Calculated properties

the reaction Mo(CH2CHCH2)Cp(CO)2* → Mo(CH2CHCH)Cp(CO)2* + H* on Mo(110) precovered with 4.6 H per nm², 1.75 nm² cell | harmonic transition-state theory on rev-vdW-DF2 (remark: this method missed its lab check on clean surfaces' barriers; may be too fast, as any rise to the separated fragments isn't counted) | common logarithm of the reaction probability per surface collision from the gas phase at 300 °C, layer blocking not included: 0.0
decomposition of surface-bound C₂H₄ to surface-bound CH₂CH and H on Rh(111) with 4.0 coadsorbed CH per nm², slab cell with a surface area of 1.01 nm² | harmonic transition-state theory on optB88-vdW//rev-vdW-DF2 (remark: the same calculation in rev-vdW-DF2 missed its lab check on clean surfaces' barriers; any barrier to entering the layer is left out) | common logarithm of the reaction probability per surface collision from the gas phase at 300 °C, layer blocking not included: 0.0
the reaction AlHF2* → AlHF* + F* on Ir(111) | harmonic transition-state theory on optB88-vdW//rev-vdW-DF2 (remark: the same calculation in rev-vdW-DF2 missed its lab check on barriers; the barrier may be too low, as DFT didn't follow the whole path; the barrier may be far too high, as the path may not begin at the reactant's lowest pose) | log₁₀ of the surface reaction probability per collision from the gas phase at 300 °C: -4.1
reaction Ru(tmm)(CO)3* → Ru(CO)3* + tmm* on Ru(0001) precovered with 7.5 H per nm², 1.59 nm² cell, tmm: trimethylenemethane | harmonic transition-state theory on rev-vdW-DF2 (remark: this method missed its lab check on clean surfaces' barriers; DFT didn't follow the whole path; may be too fast, as any rise to the separated fragments isn't counted) | common logarithm of the reaction probability per surface collision from the gas phase at 300 °C, layer blocking not included: 0.0